When an In atom (bonded to 5 O at 2.07 to 2.25 Å) in a-InGaZnO₄ (low density, 4.75 g/cc) (pristine structure from quench run 5) is calculated with r2SCAN with semicore states (remark: such values missed their lab check, which had only other elements; a learned potential made the glass), the ¹¹⁵In NMR quadrupolar coupling parameter C_Q is 122 MHz.

We ran HSE06 on r2SCAN geometries on an In atom (bonded to 5 O at 2.06 to 2.24 Å) in amorphous 2:1:1 indium-gallium-zinc oxide (pristine structure from quench run 5) (remark: such values missed their lab check, which had only other elements; a learned potential made the glass) and found that its ¹¹⁵In NMR quadrupolar coupling parameter C_Q is 263 MHz.

When an In atom (bonded to 6 O; 2.32 Å from the defect) at an O vacancy (charge 0; the missing O was bonded to 2 In and 2 Ga; nearest metals In at 1.9 Å, Ga at 2.2 Å, In at 2.3 Å, Ga at 2.4 Å and In at 2.9 Å) in amorphous 3:2:1 indium-gallium-zinc oxide is calculated with LAK on r2SCAN geometries (remark: such values missed their lab check, which had only other elements; a learned potential made the glass), the ¹¹⁵In NMR quadrupolar coupling parameter C_Q is 163 MHz.

When an In atom (bonded to 5 O; to 6 O without the defect; 2.87 Å from the defect) at interstitial H (charge -1; as a hydroxyl; nearest metals In at 2.3 Å, Zn at 2.5 Å, In at 2.6 Å, Zn at 2.8 Å and In at 2.9 Å) in amorphous 4:2:3 indium-gallium-zinc oxide is calculated with r²SCAN (remark: such values missed their lab check, which had only other elements; a learned potential made the glass; metals trap two of the electrons, and in HSE06 such forms are almost never as stable as charge +1; includes a lasting rearrangement of the glass), the ¹¹⁵In NMR quadrupolar coupling parameter C_Q is 149 MHz and the quadrupole asymmetry parameter η is 0.81.

When an In atom (bonded to 5 O; 3.19 Å from the defect) at interstitial H (charge -1; as H on metal; nearest metals In at 1.9 Å, In at 2.0 Å, In at 2.9 Å, In at 3.0 Å and In at 3.2 Å) in amorphous In2O3 is calculated with HSE06 on r2SCAN geometries (remark: such values missed their lab check, which had only other elements; a learned potential made the glass; usually not the lowest form at this charge; the sign means little, as η is near 1), the ¹¹⁵In NMR quadrupolar coupling parameter C_Q is 164 MHz.

When an In atom (bonded to 6 O at 2.04 to 2.63 Å) in amorphous 3:1:2 indium-gallium-zinc oxide (pristine structure from quench run 4) is calculated with r2SCAN with semicore states (remark: such values missed their lab check, which had only other elements; a learned potential made the glass; the sign means little, as η is near 1), the ¹¹⁵In NMR quadrupolar coupling parameter C_Q is 171 MHz.

When an In atom (bonded to 6 O; 3.66 Å from the defect) (the lower in coupling of 2 such) at an O vacancy holding two H (charge 0; as two H on metals; the missing O was bonded to 4 In; nearest metals In at 2.1 Å, In at 2.2 Å, In at 2.3 Å, In at 2.3 Å and In at 3.4 Å) in amorphous 10:1:1 indium-gallium-zinc oxide is calculated with HSE06 on r2SCAN geometries (remark: such values missed their lab check, which had only other elements; a learned potential made the glass), the ¹¹⁵In NMR quadrupolar coupling parameter C_Q is -202 MHz.

When an In atom (bonded to 6 O; 3.59 Å from the defect) at an O vacancy holding one H (charge -1; as H on metal; the missing O was bonded to 1 Ga and 2 Zn; nearest metals Zn at 1.6 Å, Zn at 1.7 Å, Zn at 2.1 Å, Zn at 2.2 Å and Zn at 3.3 Å) in amorphous 1:1:4 indium-gallium-zinc oxide is calculated with LAK on r2SCAN geometries (remark: such values missed their lab check, which had only other elements; a learned potential made the glass; it may ionize in a larger cell; metals trap two of the electrons, and in HSE06 such forms are almost never as stable as charge +1; includes a lasting rearrangement of the glass), the ¹¹⁵In NMR quadrupolar coupling parameter C_Q is 207 MHz.

When an In atom (bonded to 5 O at 2.09 to 2.31 Å) in amorphous oxide of In and Zn in the atomic ratio 1:2 (pristine structure from quench run 1) is calculated with HSE06 on r2SCAN geometries (remark: such values missed their lab check, which had only other elements; a learned potential made the glass), the ¹¹⁵In NMR quadrupolar coupling parameter C_Q is -160 MHz.

We ran HSE06 on r2SCAN geometries on an In atom (bonded to 6 O; 3.67 Å from the defect) at interstitial H (charge -1; as H on metal; nearest metals In at 1.8 Å, Ga at 1.8 Å, In at 3.1 Å, Ga at 3.1 Å and In at 3.4 Å) in amorphous 3:1:1 indium-gallium-zinc oxide (remark: such values missed their lab check, which had only other elements; a learned potential made the glass; usually not the lowest form at this charge; the sign means little, as η is near 1) and found that its ¹¹⁵In NMR quadrupolar coupling parameter C_Q is 180 MHz.

We ran LAK on r2SCAN geometries on an In atom (bonded to 5 O at 2.04 to 2.41 Å) in amorphous 5:1:6 indium-gallium-zinc oxide (pristine structure from quench run 3) (remark: such values missed their lab check, which had only other elements; a learned potential made the glass) and found that its ¹¹⁵In NMR quadrupolar coupling parameter C_Q is -343 MHz.